Formula & Space group & System & Method & Result & experiment \\
\hline
ScHfPt2In & P42/mnm & - & DFT (r2SCAN) & net moment 0.00 μB per atom & - \\
RbZr2F9 & P-3m1 & - & DFT-PBE & calculated least direct gap 6.42 eV & - \\
YCo & R-3m & double counting: fixed, kelvin: 600 & PBEsol+DMFT at 600 K with a fixed double counting, paramagnetic & paramagnet's gap by DMFT 0.0 eV; mass enhancement by DMFT 1.4; electronic heat capacity coefficient γ by DMFT, per formula unit 10.1 mJ/(mol K²); paramagnet's largest lasting local moment along one axis by DMFT 0.3 μB; largest instantaneous local moment along one axis by DMFT 1.47 μB & - \\
FeCl3 & R-3c & transition: Néel & r²SCAN+U+rVV10 fit to orders, Monte Carlo & Néel temperature by the fit to orders 328 K & FeCl3 (R-3): Néel temperature = 8.6 K \\